HSE06 gives Ta2NbRu6Pt3 in No. 12 (at 2 GPa) a volume of 14.5 Å³ per atom. LDA gives InGa3BAs5 in No. 160 (on the lattice of InGa3BP5) a calculated band gap of 0.00 eV. r2SCAN predicts that NiAl2 in Immm has a density of states within about 0.2 eV of the Fermi level of 0.263 states/eV per atom and a mean Fermi velocity of 7.608 10⁵ m/s. PET-OMat-S (machine-learned potential) predicts that GaGeO3 in No. 162 (remark: without LO-TO splitting) has a top optical phonon of 691 cm⁻¹. r2SCAN gives SrFe2F6 in P-31m a volume of 14.5 Å³ per atom. PBEsol gives LaLuO3 in No. 156 (at 3 GPa) (remark: without LO-TO splitting) a top optical phonon of 525 cm⁻¹. SG4 gives Mg2NaInSe4 in Cm (on the lattice of Mg2AgInSe4) a calculated smallest direct gap of 1.099 eV. SG4 predicts that Pt2SSe in No. 115 (-3% uniaxial strain along [110]) has a lowest optical phonon at the zone centre (negative if imaginary) of 95.06 cm⁻¹.